Computed values

We ran r2SCAN meta-GGA on CuNi2S4 [Cmmm, No. 65] and found that its 3d orbital population per Cu atom (occupied states) is 9.6, its normalized first moment of the occupied Cu 3d projected density of states about EF is -2.78 eV, its 3d orbital population per Ni atom (occupied states) is 8.5, its normalized first moment of the occupied Ni 3d projected density of states about EF is -2.97 eV, its 3p orbital population per S atom (occupied states) is 4.6 and its normalized first moment of the occupied S 3p projected density of states about EF is -4.11 eV.
When Ca2Ir2InAl3 [Cm] is calculated with r2SCAN meta-GGA, the 3p orbital population per Al atom (occupied states) is 2.3 and the normalized first moment of the occupied Al 3p projected density of states about EF is -3.04 eV.
We ran r2SCAN meta-GGA on Mg4In2Ga [Immm, No. 71] and found that its 4p orbital population per Ga atom (occupied states) is 3.5 and its normalized first moment of the occupied Ga 4p projected density of states about EF is -2.37 eV.
When CH6Br3HgP [P1, No. 1] is calculated with r2SCAN+rVV10, the 5d orbital population per Hg atom (occupied states) is 10, the barycentre of the filled part of the Hg 5d band referenced to the valence band edge Ev is -5.46 eV, the 2p orbital population per C atom (occupied states) is 3.6, the 3p orbital population per P atom (occupied states) is 2.9, the 1s orbital population per H atom (occupied states) is 0.7 and the barycentre of the filled part of the H 1s band referenced to the valence band edge Ev is -5.64 eV.
When K2USe3 [C2/m, No. 12] is calculated with r2SCAN+rVV10, the 3p orbital population per K atom (occupied states) is 6.0, the normalized first moment of the occupied K 3p projected density of states about EF is -14.17 eV, the 6d orbital population per U atom (occupied states) is 2.3, the 5f orbital population per U atom (occupied states) is 2.9, the normalized first moment of the occupied U 5f projected density of states about EF is -0.99 eV and the 4p orbital population per Se atom (occupied states) is 4.7.
When Sr2RhPdAl6 [R-3m, No. 166] is calculated with r2SCAN meta-GGA, the 4d orbital population per Rh atom (occupied states) is 8.6, the normalized first moment of the occupied Rh 4d projected density of states about EF is -3.31 eV, the 4d orbital population per Pd atom (occupied states) is 9.4, the normalized first moment of the occupied Pd 4d projected density of states about EF is -3.94 eV, the 3p orbital population per Al atom (occupied states) is 2.3 and the normalized first moment of the occupied Al 3p projected density of states about EF is -2.88 eV.
We ran r2SCAN meta-GGA on HfFe4P12 [Im-3, No. 204] and found that its 5d orbital population per Hf atom (occupied states) is 2.9, its normalized first moment of the occupied Hf 5d projected density of states about EF is -4.49 eV, its 3d orbital population per Fe atom (occupied states) is 7.1, its normalized first moment of the occupied Fe 3d projected density of states about EF is -2.30 eV, its 3p orbital population per P atom (occupied states) is 3.4 and its normalized first moment of the occupied P 3p projected density of states about EF is -4.75 eV.
We ran r2SCAN meta-GGA on Mn2Au8In [C2/m, No. 12] and found that its 5p orbital population per In atom (occupied states) is 2.5 and its normalized first moment of the occupied In 5p projected density of states about EF is -4.30 eV.
When Ba5Au2Sn [I4/mcm, No. 140] is calculated with r2SCAN meta-GGA, the 5p orbital population per Sn atom (occupied states) is 4.3 and the normalized first moment of the occupied Sn 5p projected density of states about EF is -1.25 eV.
When C14H10FN3O [P-1] is calculated with r2SCAN+rVV10, the 2p orbital population per N atom (occupied states) is 3.4, the barycentre of the filled part of the N 2p band referenced to the valence band edge Ev is -6.04 eV, the 2p orbital population per F atom (occupied states) is 5.3 and the barycentre of the filled part of the F 2p band referenced to the valence band edge Ev is -6.35 eV.
We ran r2SCAN meta-GGA on Ca3YRhO6 [R-3c, No. 167] and found that its 4d orbital population per Y atom (occupied states) is 1.3, its barycentre of the filled part of the Y 4d band referenced to the valence band edge Ev is -3.68 eV, its 4d orbital population per Rh atom (occupied states) is 7.3, its barycentre of the filled part of the Rh 4d band referenced to the valence band edge Ev is -2.65 eV, its 2p orbital population per O atom (occupied states) is 5.1 and its barycentre of the filled part of the O 2p band referenced to the valence band edge Ev is -3.20 eV.
When Y2Rh12Sb7 [P-3] is calculated with r2SCAN meta-GGA, the 4d orbital population per Y atom (occupied states) is 2.0, the normalized first moment of the occupied Y 4d projected density of states about EF is -2.82 eV, the 4d orbital population per Rh atom (occupied states) is 8.5, the normalized first moment of the occupied Rh 4d projected density of states about EF is -2.60 eV, the 5s orbital population per Sb atom (occupied states) is 1.5 and the normalized first moment of the occupied Sb 5s projected density of states about EF is -10.73 eV.